{"formula": "Li3LaF6", "sg": "P21/m", "xc": "r²SCAN+U", "density [g/cm³]": 4.13}
{"formula": "tetragonal Ti2Co2SnTe", "sg": "I-42d", "case": "temperature: 300", "xc": "r²SCAN+rVV10", "lattice thermal conductivity in its best direction at 300 K by the Boltzmann equation in r2SCAN [W/(m K)]": 20.62, "mean lattice thermal conductivity with one isotope of each element at 300 K by the Boltzmann equation in r2SCAN [W/(m K)]": 20.74, "share of the heat-carrying phonons' scattering that is by four-phonon collisions at 300 K by the Boltzmann equation in r2SCAN [%]": 2.8, "free path beyond which half of the heat is carried at 300 K by the Boltzmann equation in r2SCAN [nm]": 96.4, "lattice thermal conductivity along a at 300 K by the Boltzmann equation in r2SCAN [W/(m K)]": 20.62, "lattice thermal conductivity along b at 300 K by the Boltzmann equation in r2SCAN [W/(m K)]": 20.62}
{"formula": "orthorhombic GeVF8", "sg": "Pmna", "xc": "r²SCAN+U+rVV10", "formation energy [eV/atom]": -2.76}
{"formula": "monoclinic Tl2NiTiO6 (012)", "sg": "P21/c", "xc": "r2SCAN meta-GGA", "surface energy [J/m2]": 1.08}
{"formula": "NiPd4O5", "sg": "Ama2", "case": "temperature: 300", "xc": "Boltzmann equation in r²SCAN+U", "mean width of the phonons, as a share of their frequency, at 300 K by the Boltzmann equation in r2SCAN+U [%]": 0.49, "share of the lattice thermal conductivity that is tunnelling between modes at 300 K by the Boltzmann equation in r2SCAN+U [%]": 1.57}
{"formula": "tetragonal WFe2B2", "sg": "P42/mnm", "xc": "r²SCAN, with independent particles", "film's extinction coefficient k at 193 nm": 2.22, "film's refractive index n at 193 nm": 1.96, "thickness for an optical density of 3 at 193 nm [nm]": 48}
{"formula": "murdochite-type Mg6MnO8", "xc": "HSE06 hybrid DFT", "volume [Å³/atom]": 9.7}
{"formula": "InGa2Al2Sb5", "sg": "C2", "xc": "HSEsol", "volume [Å³/atom]": 29.4}
{"formula": "monoclinic Ge2Te3", "sg": "C2", "xc": "HSE06 hybrid DFT", "calculated band gap [eV]": 1.34}
{"formula": "rhombohedral K3Sn(B12Br12)Br3", "sg": "R3", "xc": "HSE06 hybrid DFT", "calculated least direct gap [eV]": 3.45, "calculated band gap with spin-orbit coupling [eV]": 3.31}
{"formula": "tetragonal FeBe3B2", "sg": "P-4m2", "xc": "a learned potential, on a structure that the potential relaxed and DFT didn't", "volume by a learned potential, on a structure that it relaxed and DFT didn't [Å³ per atom]": 8.35, "formation energy by a learned potential, on a structure that it relaxed and DFT didn't [eV per atom]": 0.033, "energy above rivals by a learned potential, on a structure that it relaxed and DFT didn't [meV per atom]": 196}
{"formula": "rhombohedral Cu9Cd3SnSb3S13", "sg": "R3c", "xc": "HSE06 hybrid DFT", "calculated least direct gap [eV]": 2.12, "density [g/cm³]": 4.97, "energy above competing phases [meV/atom]": 2}
{"formula": "Mg3SnBr3", "sg": "Pm-3m", "xc": "DFT (PBEsol)", "volume [Å³/atom]": 26.1}
{"formula": "rhombohedral PbTa2O6 (13-41)", "sg": "R-3m", "xc": "r2SCAN meta-GGA", "remark": "perhaps lowered by a distortion", "surface energy [J/m2]": 0.98}
{"formula": "cubic ordered Hf0.25Zr0.75N", "sg": "Pm-3m", "case": "spin-orbit: if heavy", "xc": "the Boltzmann equation for a metal (r²SCAN, scaled by Ziman's formula, with PBEsol's spin-orbit correction)", "phonon-limited resistivity at 77 K by Ziman's formula in r2SCAN, with any correction for spin-orbit coupling [μΩ cm]": 1.58}
{"formula": "hcp Al", "sg": "P63/mmc", "case": "(20-21) surface", "xc": "r2SCAN meta-GGA", "work function [eV]": 4.18, "lab value": "Al (phase not stated): work function = 4.2 eV (average over surfaces)"}